DFT results

| Crystal | Space group | Case | Method | Absolute Seebeck coefficient S(T = 600 K) at doping level N = 1e+18 cm⁻³ [uV/K] | Absolute Seebeck coefficient S(T = 600 K) at doping level N = 1e+19 cm⁻³ [uV/K] | Absolute Seebeck coefficient S(T = 600 K) at doping level N = 1e+20 cm⁻³ [uV/K] | Absolute Seebeck coefficient S(T = 600 K) at doping level N = 1e+21 cm⁻³ [uV/K] |
|---|---|---|---|---|---|---|---|
| AgBaInSe3 | No. 11 | holes in the valence band | HSE06 + spin-orbit coupling | 605 | 408 | 215 | 38 |